{"compound": "decomposition of CH3OH* to CH2OH* + H* on the (10-15) surface of ruthenium precovered with ethylbenzene at 1.8 molecules per square nanometer", "system": "1.69 nm² cell, PhEt: ethylbenzene", "method": "rev-vdW-DF2", "remark": "this method missed its lab check on clean surfaces' barriers; any barrier to entering the layer is left out", "energy of the transition state relative to the gas-phase reactant [eV]": -0.16}
{"compound": "the reaction N2H4* → 2 NH2* on Mo(110) precovered with 10.7 F per nm²", "system": "1.12 nm² cell", "method": "RPBE//rev-vdW-DF2", "remark": "the layer has a lower arrangement that the search missed; any barrier to entering the layer is left out", "energy of the transition state relative to the gas-phase reactant [eV]": -0.47}
{"compound": "decomposition of N2H4* into NH2NH* and H* over Ir(111) with MeCp preadsorbed at 1.2 × 10¹⁴ cm⁻²", "system": "1.61 nm² surface supercell", "method": "rev-vdW-DF2", "remark": "this method missed its lab check on clean surfaces' barriers; any barrier to entering the layer is left out", "energy of the transition state relative to the gas-phase reactant [eV]": -0.72}